Relaxed structures from a DFT study of these cases:
- an O vacancy with added N near the interface of amorphous Al2O3 on amorphous InGaZnO4
- an O vacancy near the interface of amorphous Al2O3 on amorphous InGaZnO4

They can include metastable forms and reference structures, such as a clean host or a free molecule. Learned potentials proposed many of the starting structures, and made any amorphous part.

A periodic cell (Al52Ga20In20NO157Zn20, charge +5), relaxed in r2SCAN:
270
Lattice="11 0 0 0 11 0 0 0 25.6374" pbc="T T T"
O 0.347 9.987 0.242
Ga 8.307 3.652 0.261
O 7.607 9.446 0.288
In 2.594 3.947 0.485
Zn 6.925 0.215 0.638
O 5.738 7.135 0.586
Zn 3.554 0.603 0.692
O 9.16 5.182 0.989
Ga 5.751 5.271 1.029
In 3.657 7.494 1.048
In 9.489 9.126 1.028
O 1.499 7.766 1.147
O 5.934 3.191 1.212
In 0.07 6.176 1.153
O 3.911 5.344 1.425
Zn 10.87 3.008 1.608
O 3.397 9.903 1.626
O 0.442 1.095 1.749
O 3.152 2.248 1.711
O 8.975 2.596 1.673
Zn 1.535 9.694 1.795
O 0.964 4.473 2.239
O 5.907 0.279 2.37
O 9.704 7.495 2.477
Ga 5.759 2.095 2.611
O 8.915 10.53 2.56
O 6.54 5.612 2.784
Zn 8.55 5.743 2.766
O 4.465 7.769 3.032
Ga 10.45 0.401 3.082
O 0.457 9.792 3.425
In 4.383 9.934 3.441
Ga 2.856 2.162 3.486
Zn 8.699 2.832 3.53
O 1.154 6.813 3.699
Zn 4.991 4.819 3.792
O 4.632 2.801 3.929
Ga 10.785 8.024 3.876
O 7.053 1.975 4.028
Ga 1.432 4.971 3.957
In 7.54 10.888 4.082
O 9.414 4.478 4.234
Zn 2.994 7.217 4.168
In 6.236 7.421 4.168
O 3.066 0.513 4.332
O 10.022 1.482 4.514
O 1.689 3.061 4.558
O 3.261 5.284 4.566
O 6.103 9.51 4.551
O 8.113 7.096 4.964
O 3.039 8.96 5.004
Zn 1.574 10.197 4.968
Zn 10.825 3.253 5.31
O 6.321 4.457 5.345
Ga 5.88 2.682 5.511
O 10.709 8.336 5.659
O 0.835 5.032 5.84
In 8.438 5.224 5.893
O 5.166 6.949 5.927
O 8.478 10.412 5.967
Zn 3.577 0.846 6.182
In 2.742 4.228 6.39
O 4.212 2.606 6.597
Zn 0.441 6.738 6.628
In 8.841 8.346 6.642
O 0.866 10.927 6.583
In 9.905 0.772 6.747
O 6.874 1.674 6.661
In 3.986 8.355 6.77
O 9.907 2.883 7.011
Zn 5.736 5.464 7.001
O 4.516 10.448 7.057
O 9.62 6.387 7.342
O 1.856 7.865 7.461
In 6.788 10.77 7.516
O 7.448 4.804 7.697
O 7.123 8.718 7.745
Ga 0.943 9.516 7.761
O 4.17 4.956 7.996
O 2.07 3.24 8.085
In 7.753 2.79 8.306
O 10.24 9.217 8.441
O 8.508 0.751 8.537
Ga 4.049 2.896 8.594
In 0.151 3.26 8.788
Zn 8.668 5.657 8.949
O 4.279 8.391 8.874
Ga 4.05 10.328 8.913
O 0.162 1.178 9.099
O 3.662 1.139 9.239
O 5.891 2.717 9.184
O 2.129 9.921 9.169
Zn 2.33 7.862 9.45
O 5.856 10.516 9.531
O 9.231 3.765 9.634
In 6.337 8.314 9.61
Ga 4.454 5.404 9.809
Zn 1.859 0.76 9.87
O 6.049 6.24 10.01
O 8.511 7.277 10.008
Ga 10.122 8.159 9.971
In 9.675 0.292 10.211
O 3.784 3.754 10.332
O 0.621 7.168 10.268
Zn 5.498 1.334 10.404
O 3.236 6.569 10.702
O 0.672 3.996 10.9
O 7.642 0.872 11.334
O 9.966 9.518 11.258
Ga 2.429 3.299 11.469
Zn 7.508 6.502 11.504
O 2.123 1.521 11.634
In 9.655 3.456 11.747
O 5.764 8.602 11.736
In 1.293 5.927 11.783
Ga 4.138 7.738 11.837
O 3.173 9.394 11.89
O 10.268 1.416 11.987
O 4.911 1.149 12.209
O 8.164 4.771 12.172
N 7.937 0.508 12.477
Zn 4.856 10.285 12.518
O 2.616 4.575 12.753
Ga 0.906 1.142 12.936
O 6 6.297 12.96
O 8.229 7.828 13.037
Ga 9.691 8.934 12.99
O 0.473 7.996 13.273
Ga 2.093 9.04 13.337
O 7.479 1.264 13.416
Zn 4.245 5.251 13.433
O 3.388 7.238 13.432
Al 7.065 4.916 13.502
O 0.037 5.351 13.488
Ga 5.584 2.04 13.586
O 5.716 3.804 13.647
Ga 6.494 8.102 13.686
O 1.272 10.648 13.909
O 9.363 3.09 14.117
O 6.024 9.917 14.08
O 1.014 2.462 14.193
Al 10.939 3.829 14.355
O 9.541 9.994 14.488
Al 0.401 6.725 14.563
In 9.213 1.076 14.947
O 7.405 5.554 15.089
O 2.904 9.104 15.055
O 5.276 1.444 15.314
Al 3.585 7.446 15.334
O 4.115 5.636 15.44
O 5.657 7.559 15.396
O 1.869 6.54 15.454
O 10.075 7.161 15.574
Al 6.068 10.833 15.603
Al 1.817 10.334 15.717
O 2.989 3.327 15.855
Al 9.763 8.937 15.934
O 0.418 4.136 16.046
Al 5.789 5.726 15.99
Al 1.359 2.414 16.084
Al 2.504 4.998 16.084
O 7.713 0.235 16.202
Al 8.522 6.457 16.188
O 2.197 0.912 16.284
O 8.153 8.28 16.347
O 10.513 1.819 16.433
O 0.333 9.602 16.439
Al 4.538 2.698 16.465
O 5.726 4.042 16.788
O 5.424 9.741 16.826
Al 9.789 3.416 16.937
Al 6.501 8.273 16.953
O 8.909 4.976 17.111
O 8.077 2.654 17.234
O 3.809 7.597 17.275
O 6.774 6.362 17.396
Al 7.287 4.176 17.64
O 2.622 10.059 17.66
Al 7.84 1.005 17.824
O 2.416 5.167 17.828
O 4.231 1.833 17.942
Al 4.102 9.237 17.881
O 1.465 2.518 18.062
Al 2.567 0.945 18.178
Al 0.884 9.486 18.166
Al 2.689 6.799 18.413
O 1.31 7.831 18.578
O 6.431 0.444 18.69
O 10.249 3.388 18.666
O 6.753 8.473 18.72
O 10.181 9.009 18.747
O 9.308 0.717 18.765
Al 10.874 1.698 18.836
Al 1.171 4.224 18.756
O 0.855 0.148 18.882
O 0.082 5.612 19.007
Al 7.211 6.777 19.174
O 8.932 6.722 19.345
O 7.505 4.577 19.35
Al 9.42 4.944 19.397
Al 10.674 7.338 19.37
Al 5.044 1.4 19.514
O 4.529 9.238 19.635
Al 6.354 9.893 19.848
Al 9.455 10.242 19.756
O 3.297 0.741 19.907
O 3.479 6.649 19.968
O 5.957 6.289 20.311
O 1.961 4.153 20.376
O 0.485 1.865 20.541
O 5.934 2.699 20.459
O 7.958 10.156 20.573
Al 0.993 0.128 20.794
Al 6.135 4.526 20.786
Al 4.867 7.671 20.758
O 2.009 9.644 20.847
O 5.517 0.239 20.927
Al 3.723 10.298 21.021
O 9.739 4.672 21.119
Al 2.991 5.409 21.116
O 0.071 7.37 21.098
O 10.421 10.387 21.169
O 6.242 8.669 21.449
Al 1.378 2.939 21.552
O 4.418 4.516 21.668
Al 6.555 1.54 21.809
Al 1.644 8.105 21.817
Al 0.119 5.7 21.942
O 3.659 8.282 21.989
O 8.236 2.183 22.183
O 1.9 6.267 22.186
Al 7.603 9.53 22.188
O 7.176 4.762 22.297
Al 8.752 3.93 22.363
O 2.775 2.382 22.511
O 1.051 0.397 22.594
O 0.59 3.979 22.677
O 3.863 10.844 22.828
Al 4.19 3.32 22.95
Al 10.622 10.205 22.937
O 7.014 0.043 23.049
O 9.087 9.014 23.043
O 5.631 2.312 23.152
O 0.787 8.817 23.308
Al 2.51 0.826 23.351
O 10.085 5.873 23.394
O 5.082 6.439 23.531
Al 4.213 7.916 23.615
Al 6.618 5.724 23.691
Al 8.666 1.594 23.833
Al 9.389 7.413 23.834
Al 5.365 10.803 23.773
O 9.263 3.461 24.103
O 10.005 0.496 24.211
O 7.668 7.091 24.203
O 5.454 9.093 24.242
Al 0.011 4.152 24.309
O 4.114 3.468 24.72
O 2.912 8.086 24.767
O 2.153 0.705 25.024
Al 5.742 2.61 25.04
Al 1.125 8.427 25.031
O 6.717 4.559 25.086
O 7.518 1.897 25.175
O 1.119 5.202 25.242
Al 6.644 8.183 25.185
O 5.209 0.785 25.265
O 10.343 7.711 25.306
O 0.454 2.714 25.356
Al 0.434 0.863 25.504

A periodic cell (Al52Ga20In20NO157Zn20, charge +3), relaxed in r2SCAN:
270
Lattice="11 0 0 0 11 0 0 0 25.6374" pbc="T T T"
O 0.311 9.92 0.236
Ga 8.311 3.688 0.303
O 7.589 9.482 0.252
In 2.621 3.938 0.556
O 5.739 7.169 0.64
Zn 6.886 0.23 0.693
Zn 3.624 0.547 0.754
In 9.442 9.076 1.024
O 9.078 5.231 1.078
Ga 5.746 5.289 1.073
In 3.647 7.536 1.093
O 1.455 7.714 1.146
O 5.929 3.219 1.231
In 0.022 6.133 1.16
O 3.897 5.381 1.421
O 9.045 2.594 1.636
Zn 10.943 2.922 1.646
O 0.466 1.006 1.736
O 3.354 9.84 1.692
O 3.159 2.212 1.772
Zn 1.497 9.644 1.809
O 5.641 0.337 2.24
O 0.966 4.445 2.231
O 9.705 7.501 2.486
Ga 5.652 2.112 2.623
O 8.842 10.483 2.553
O 6.501 5.611 2.834
Zn 8.533 5.758 2.887
Ga 10.399 0.345 3.023
O 4.459 7.785 3.078
O 0.435 9.768 3.449
Zn 8.631 2.827 3.473
In 4.398 9.971 3.516
Ga 2.845 2.107 3.566
O 1.112 6.739 3.731
Zn 4.986 4.84 3.912
Ga 10.786 7.998 3.899
O 6.982 1.947 3.994
O 4.582 2.818 3.986
Ga 1.353 4.878 4.008
In 6.277 7.483 4.127
Zn 2.965 7.169 4.167
In 7.755 0.004 4.327
O 9.378 4.41 4.274
O 9.828 1.401 4.392
O 3.072 0.503 4.472
O 1.549 2.969 4.503
O 6.24 9.583 4.462
O 3.196 5.235 4.604
O 8.134 7.02 4.923
O 3.012 8.906 5.022
Zn 1.581 10.206 4.96
Zn 10.758 2.98 5.37
O 6.297 4.383 5.395
Ga 5.798 2.611 5.574
O 10.711 8.3 5.688
O 0.77 4.915 5.871
In 8.37 5.128 5.923
O 5.217 6.909 5.855
O 8.577 10.388 6.16
Zn 3.273 0.812 6.532
In 2.717 4.288 6.496
O 4.133 2.609 6.647
Zn 0.368 6.63 6.594
O 6.879 1.628 6.666
In 8.797 8.294 6.657
O 0.988 10.886 6.677
In 4.021 8.268 6.756
Zn 5.721 5.439 7.02
O 4.498 10.355 7.049
O 9.953 2.644 7.094
In 9.958 0.54 7.316
O 9.539 6.345 7.307
O 1.867 7.676 7.416
In 6.68 10.762 7.576
O 7.021 8.687 7.7
Ga 0.974 9.309 7.659
O 7.389 4.715 7.758
O 4.085 5.151 7.96
O 2.009 3.266 8.144
O 10.244 9.145 8.326
In 7.698 2.727 8.521
Ga 3.96 2.698 8.649
O 8.325 0.628 8.758
O 3.256 0.973 8.798
In 0.117 3.227 8.867
O 4.232 8.294 8.861
Ga 3.952 10.226 8.919
Zn 8.634 5.674 8.958
O 5.748 2.4 9.152
O 2.032 9.726 9.187
O 10.899 1.111 9.324
Zn 2.285 7.715 9.421
O 9.277 3.919 9.578
In 6.29 8.27 9.589
O 5.701 10.454 9.582
Ga 4.401 5.377 9.783
Zn 1.656 0.544 9.858
O 8.452 7.359 9.937
Ga 10.106 8.192 9.936
O 6.008 6.193 10.029
O 0.539 7.08 10.234
O 3.742 3.7 10.263
In 9.362 0.399 10.648
Zn 5.811 1.183 10.622
O 3.205 6.53 10.729
O 7.981 2.24 11.041
O 0.643 3.889 10.996
O 10.01 9.493 11.26
O 2.05 1.436 11.53
Ga 2.45 3.206 11.48
Zn 7.51 6.584 11.49
N 7.534 0.987 11.739
O 5.768 8.585 11.721
In 9.541 3.438 11.799
In 1.284 5.851 11.753
Ga 4.143 7.719 11.837
O 3.202 9.39 11.873
O 8.268 4.981 12.206
O 4.724 1.235 12.254
O 10.245 1.267 12.438
Zn 4.857 10.343 12.495
O 2.694 4.533 12.698
Ga 1.008 1.111 12.993
O 5.986 6.319 12.983
O 8.229 7.856 13.02
Ga 9.758 8.869 12.98
O 7.459 1.287 13.127
O 0.529 8.025 13.289
Zn 4.298 5.193 13.43
O 3.379 7.254 13.44
Ga 2.177 9.02 13.36
Ga 5.728 2.018 13.533
Al 7.121 4.967 13.491
O 0.163 5.412 13.511
O 5.806 3.81 13.637
Ga 6.493 8.127 13.66
O 1.404 10.638 13.951
O 1.133 2.526 14.144
O 9.396 3.283 14.087
O 6.007 9.919 14.051
Al 0.026 3.87 14.318
O 9.585 9.982 14.422
In 9.211 1.128 14.544
Al 0.476 6.774 14.587
O 7.441 5.598 15.089
O 2.984 9.105 15.094
O 5.328 1.464 15.286
Al 3.634 7.445 15.34
O 4.141 5.64 15.428
O 5.679 7.577 15.399
O 1.917 6.585 15.518
O 10.113 7.2 15.558
Al 6.114 10.858 15.551
Al 1.884 10.339 15.725
O 3.035 3.336 15.853
Al 9.792 8.993 15.894
Al 1.384 2.423 16.029
O 0.521 4.173 16.02
Al 5.822 5.748 15.968
O 7.778 0.299 16.054
Al 2.513 4.995 16.084
O 10.502 1.859 16.218
Al 8.57 6.488 16.174
O 2.227 0.93 16.283
O 8.194 8.315 16.349
Al 4.596 2.711 16.412
O 0.377 9.619 16.425
O 5.761 4.07 16.765
O 5.481 9.776 16.811
Al 9.793 3.394 16.851
Al 6.535 8.29 16.938
O 8.957 4.997 17.101
O 8.095 2.692 17.22
O 3.874 7.61 17.294
O 6.806 6.384 17.386
Al 7.314 4.211 17.615
Al 7.915 1.013 17.698
O 2.667 10.086 17.66
O 2.469 5.17 17.836
O 4.292 1.864 17.908
Al 4.151 9.262 17.858
O 1.485 2.52 18.046
Al 0.919 9.512 18.146
Al 2.619 0.988 18.151
Al 2.723 6.814 18.395
O 6.517 0.478 18.633
O 10.287 3.392 18.591
O 1.352 7.858 18.557
O 9.361 0.727 18.7
Al 1.188 4.238 18.719
O 6.768 8.486 18.715
O 10.221 9.032 18.73
Al 10.915 1.717 18.839
O 0.894 0.161 18.891
O 0.11 5.639 18.935
Al 7.235 6.779 19.162
O 7.518 4.643 19.323
Al 9.451 4.962 19.313
O 8.965 6.75 19.317
Al 10.709 7.359 19.327
Al 5.133 1.456 19.463
O 4.554 9.286 19.628
Al 9.491 10.269 19.724
Al 6.394 9.937 19.807
O 3.348 0.819 19.875
O 3.484 6.673 19.968
O 5.975 6.331 20.321
O 5.991 2.755 20.448
O 1.946 4.178 20.375
O 0.503 1.875 20.545
O 7.995 10.167 20.543
Al 1.016 0.139 20.797
Al 6.175 4.57 20.797
Al 4.873 7.713 20.754
O 5.574 0.304 20.874
O 2.075 9.689 20.86
O 9.799 4.651 21.019
O 0.127 7.397 21.049
Al 3.773 10.409 20.963
Al 2.992 5.431 21.112
O 10.444 10.401 21.156
O 6.235 8.724 21.452
Al 1.375 2.964 21.553
O 4.422 4.541 21.67
Al 6.607 1.622 21.822
Al 1.685 8.12 21.807
Al 0.1 5.725 21.889
O 3.649 8.214 22.012
O 1.875 6.245 22.199
Al 7.609 9.578 22.162
O 8.276 2.301 22.252
O 7.211 4.831 22.307
Al 8.866 4.126 22.431
O 1.068 0.408 22.603
O 2.757 2.415 22.551
O 0.529 3.971 22.682
O 3.898 10.882 22.769
Al 10.631 10.216 22.929
O 7.011 0.079 23.014
Al 4.186 3.358 22.968
O 9.082 9.046 23.023
O 5.646 2.384 23.144
O 9.846 5.886 23.173
O 0.789 8.814 23.295
Al 2.536 0.819 23.365
O 5.059 6.417 23.607
Al 4.191 7.893 23.642
Al 6.613 5.739 23.718
Al 5.378 10.809 23.75
Al 9.327 7.429 23.787
Al 8.713 1.669 23.872
O 10.029 0.514 24.211
O 9.341 3.492 24.204
O 7.625 7.135 24.215
O 5.414 9.103 24.246
Al 0.122 3.957 24.361
O 4.107 3.476 24.742
O 2.888 8.068 24.788
O 2.213 0.567 25.037
Al 5.754 2.63 25.044
Al 1.097 8.383 25.025
O 6.727 4.58 25.105
O 5.207 0.809 25.213
O 7.522 1.925 25.187
O 1.071 5.144 25.245
Al 6.606 8.21 25.201
O 10.316 7.651 25.253
O 0.598 2.598 25.381
Al 0.489 0.765 25.509

A periodic cell (Al52Ga20In20NO157Zn20, charge +4, net moment 1 μB), relaxed in r2SCAN:
270
Lattice="11 0 0 0 11 0 0 0 25.6374" pbc="T T T"
O 0.351 9.983 0.245
Ga 8.311 3.667 0.273
O 7.618 9.456 0.285
In 2.6 3.944 0.521
O 5.748 7.147 0.597
Zn 6.921 0.215 0.666
Zn 3.562 0.606 0.724
O 9.159 5.2 0.998
Ga 5.752 5.28 1.042
In 9.493 9.126 1.044
In 3.67 7.521 1.068
O 1.505 7.773 1.146
O 5.929 3.198 1.213
In 0.079 6.18 1.166
O 3.912 5.364 1.423
Zn 10.881 2.991 1.619
O 0.433 1.079 1.749
O 8.984 2.607 1.674
O 3.395 9.92 1.685
O 3.137 2.235 1.757
Zn 1.533 9.698 1.807
O 0.97 4.463 2.23
O 5.887 0.286 2.373
O 9.714 7.504 2.488
Ga 5.766 2.099 2.614
O 8.914 10.531 2.573
O 6.543 5.619 2.792
Zn 8.559 5.741 2.787
O 4.479 7.79 3.046
Ga 10.453 0.396 3.1
O 0.467 9.792 3.447
Zn 8.714 2.828 3.54
In 4.386 9.963 3.513
Ga 2.88 2.138 3.552
O 1.155 6.796 3.665
Zn 5.001 4.834 3.827
O 4.642 2.817 3.924
Ga 10.802 8.017 3.893
O 7.061 1.983 4.016
Ga 1.419 4.951 3.959
In 7.583 10.92 4.142
O 9.415 4.479 4.235
Zn 2.993 7.208 4.157
In 6.256 7.439 4.165
O 3.101 0.531 4.464
O 10.015 1.471 4.524
O 1.669 3.055 4.557
O 3.251 5.284 4.57
O 6.146 9.521 4.556
O 8.127 7.09 4.971
O 3.033 8.931 5.018
Zn 1.608 10.22 4.968
Zn 10.82 3.208 5.349
O 6.328 4.437 5.349
Ga 5.833 2.666 5.513
O 10.732 8.31 5.676
O 0.802 5.023 5.818
In 8.434 5.21 5.899
O 5.187 6.933 5.913
O 8.528 10.399 6.001
In 2.721 4.269 6.414
Zn 3.408 0.861 6.484
O 6.85 1.634 6.618
O 4.182 2.657 6.577
O 0.943 10.914 6.628
Zn 0.425 6.703 6.657
In 8.853 8.331 6.662
In 4.001 8.32 6.779
In 9.95 0.715 6.897
O 9.871 2.847 7.038
Zn 5.732 5.443 6.999
O 4.557 10.383 7.043
O 9.606 6.354 7.361
O 1.884 7.793 7.469
In 6.748 10.744 7.497
O 7.436 4.777 7.698
Ga 0.972 9.436 7.742
O 7.123 8.708 7.763
O 4.162 4.98 7.998
O 1.998 3.327 8.095
In 7.755 2.753 8.257
O 10.252 9.155 8.374
O 8.443 0.692 8.553
Ga 4.047 2.874 8.58
O 3.414 1.098 8.769
In 0.105 3.275 8.848
O 4.285 8.375 8.888
Ga 4.042 10.318 8.918
Zn 8.633 5.62 8.979
O 0.037 1.154 9.088
O 5.866 2.637 9.11
O 2.112 9.857 9.193
Zn 2.347 7.835 9.485
In 6.331 8.293 9.616
O 5.803 10.55 9.573
O 9.168 3.732 9.661
Zn 1.775 0.727 9.773
Ga 4.45 5.386 9.814
Ga 10.113 8.154 9.939
O 6.053 6.211 10.017
O 8.504 7.266 9.998
In 9.553 0.349 10.318
O 3.801 3.708 10.303
O 0.607 7.152 10.254
Zn 5.828 1.356 10.475
O 3.243 6.54 10.725
O 0.657 3.926 10.897
O 9.915 9.506 11.219
O 7.813 1.483 11.267
Ga 2.421 3.256 11.418
O 2.143 1.463 11.531
Zn 7.517 6.52 11.518
In 1.248 5.853 11.73
O 5.791 8.584 11.718
In 9.374 3.244 11.796
Ga 4.171 7.692 11.873
O 3.229 9.369 11.889
O 10.311 1.317 12.093
O 4.937 1.188 12.165
O 8.094 4.783 12.181
N 7.692 0.583 12.313
Zn 4.938 10.309 12.43
O 2.605 4.53 12.708
Ga 0.983 1.123 12.911
O 5.93 6.322 12.966
O 8.225 7.811 13.047
Ga 9.696 8.919 12.959
O 0.476 8.043 13.271
Ga 2.142 9.03 13.334
O 7.466 1.305 13.442
Al 6.988 4.94 13.495
Zn 4.186 5.208 13.466
O 0.082 5.398 13.479
O 3.357 7.231 13.452
Ga 5.641 2.015 13.592
O 5.672 3.8 13.673
Ga 6.49 8.111 13.695
O 1.337 10.648 13.907
O 9.414 3.137 14.056
O 5.997 9.9 14.079
O 1.075 2.466 14.151
Al 0.003 3.844 14.278
O 9.539 10 14.438
Al 0.422 6.765 14.546
In 9.197 1.094 14.82
O 7.377 5.564 15.078
O 2.914 9.097 15.079
O 5.264 1.437 15.323
Al 3.576 7.441 15.349
O 5.646 7.556 15.412
O 4.092 5.633 15.458
O 1.859 6.562 15.488
O 10.073 7.182 15.54
Al 6.079 10.836 15.584
Al 1.819 10.335 15.701
O 2.991 3.328 15.861
Al 9.754 8.959 15.891
Al 1.359 2.408 16.043
O 0.462 4.143 15.998
Al 5.771 5.73 16
Al 2.458 4.99 16.091
Al 8.527 6.463 16.145
O 7.732 0.24 16.171
O 2.19 0.909 16.289
O 10.499 1.838 16.341
O 8.151 8.285 16.329
O 0.323 9.613 16.428
Al 4.542 2.699 16.455
O 5.726 4.046 16.792
O 5.437 9.751 16.829
Al 9.795 3.416 16.893
Al 6.503 8.276 16.949
O 8.923 4.987 17.074
O 8.082 2.669 17.216
O 3.818 7.6 17.291
O 6.778 6.359 17.399
Al 7.298 4.193 17.622
O 2.622 10.064 17.673
Al 7.857 1.012 17.784
O 2.413 5.168 17.838
O 4.232 1.842 17.942
Al 4.106 9.246 17.873
O 1.455 2.515 18.058
Al 2.568 0.953 18.171
Al 0.879 9.493 18.154
Al 2.687 6.802 18.412
O 10.252 3.395 18.635
O 1.308 7.837 18.574
O 6.453 0.462 18.68
O 6.764 8.476 18.718
O 9.318 0.73 18.751
Al 10.88 1.709 18.843
Al 1.173 4.222 18.758
O 10.186 9.017 18.757
O 0.853 0.151 18.889
O 0.089 5.614 19.017
Al 7.219 6.777 19.166
O 7.516 4.584 19.339
O 8.94 6.723 19.349
Al 9.426 4.944 19.391
Al 10.678 7.344 19.37
Al 5.059 1.413 19.502
O 4.537 9.249 19.633
Al 6.366 9.906 19.834
Al 9.464 10.26 19.752
O 3.3 0.757 19.908
O 3.479 6.655 19.97
O 5.963 6.295 20.309
O 1.967 4.153 20.381
O 0.487 1.874 20.547
O 5.943 2.711 20.463
O 7.966 10.167 20.569
Al 1.002 0.133 20.795
Al 6.145 4.534 20.788
Al 4.872 7.681 20.753
O 5.525 0.252 20.915
O 2.024 9.653 20.857
Al 3.735 10.321 21.012
O 9.75 4.664 21.113
Al 2.995 5.413 21.117
O 0.083 7.377 21.098
O 10.426 10.401 21.171
O 6.247 8.678 21.446
Al 1.384 2.943 21.56
O 4.423 4.523 21.676
Al 6.559 1.552 21.814
Al 1.656 8.109 21.819
Al 0.12 5.705 21.941
O 3.665 8.27 21.996
O 8.241 2.197 22.199
O 1.901 6.265 22.191
Al 7.606 9.54 22.183
O 7.186 4.775 22.3
Al 8.767 3.948 22.375
O 2.78 2.389 22.524
O 1.06 0.405 22.597
O 0.589 3.981 22.683
O 3.874 10.851 22.824
Al 10.628 10.212 22.938
O 7.011 0.049 23.044
Al 4.191 3.332 22.964
O 9.09 9.022 23.04
O 5.634 2.326 23.159
O 0.793 8.821 23.31
Al 2.521 0.827 23.36
O 10.067 5.88 23.375
O 5.086 6.436 23.549
Al 4.219 7.915 23.622
Al 6.626 5.73 23.7
Al 8.676 1.607 23.847
Al 9.391 7.422 23.835
Al 5.37 10.804 23.78
O 9.276 3.467 24.118
O 10.012 0.501 24.212
O 7.671 7.102 24.206
O 5.46 9.095 24.245
Al 0.03 4.134 24.323
O 4.112 3.467 24.735
O 2.922 8.102 24.777
O 2.169 0.69 25.034
Al 5.744 2.61 25.049
Al 1.13 8.431 25.036
O 6.726 4.569 25.094
O 7.52 1.902 25.182
O 1.121 5.198 25.25
Al 6.652 8.191 25.192
O 5.209 0.786 25.27
O 10.347 7.712 25.307
O 0.473 2.7 25.361
Al 0.446 0.853 25.511
